Simulation summary

r2SCAN gives zirconium mononitride [Fm-3m, No. 225] (in tension along [221], other stresses relaxed) a transverse strain ε⊥ orthogonal to [1-10] and the load under an applied tensile strain of 30% of -5.7 %, a transverse strain ε⊥ orthogonal to [1-10] and the load under an applied tensile strain of 32.5% of -6.0 %, a transverse strain ε⊥ orthogonal to [1-10] and the load under an applied tensile strain of 35% of -6.3 % and a transverse strain ε⊥ orthogonal to [1-10] and the load under an applied tensile strain of 37.5% of -6.5 %.
r2SCAN gives ScN [Fm-3m] (in tension along [100], other stresses relaxed) (remark: past the first instability in r2SCAN) a transverse strain ε_[010] under an applied tensile strain of 5% of -0.9 %, a transverse strain ε_[010] under an applied tensile strain of 7.5% of -1.3 %, a transverse strain ε_[010] under an applied tensile strain of 10% of -1.7 %, a transverse strain ε_[010] under an applied tensile strain of 12.5% of -2.0 %, a transverse strain ε_[010] under an applied tensile strain of 15% of -2.3 % and a transverse strain ε_[010] under an applied tensile strain of 17.5% of -2.5 %.
r2SCAN predicts that an ordered alloy with Ge substituting for 1 of 16 W atoms in wolfram [Im-3m, No. 229] (neutral W15Ge cell of symmetry Pm-3m, in tension along [100], other stresses relaxed) has a transverse strain ε⊥ orthogonal to [010] and the load under an applied tensile strain of 15% of -4.8 %, a transverse strain ε⊥ orthogonal to [010] and the load under an applied tensile strain of 16.2% of -5.3 % and a transverse strain ε⊥ orthogonal to [010] and the load under an applied tensile strain of 17.5% of -5.8 %.
r2SCAN+rVV10 gives tungsten disulphide [P63/mmc, No. 194] (2H polytype, in tension along [10-10], other stresses relaxed) a transverse strain ε_[-12-10] under an applied tensile strain of 1% of -0.2 %, a transverse strain ε_[-12-10] under an applied tensile strain of 2.5% of -0.5 %, a transverse strain ε_[-12-10] under an applied tensile strain of 5% of -1.0 %, a transverse strain ε_[-12-10] under an applied tensile strain of 7.5% of -1.5 %, a transverse strain ε_[-12-10] under an applied tensile strain of 10% of -1.9 % and a transverse strain ε_[-12-10] under an applied tensile strain of 12.5% of -2.4 %.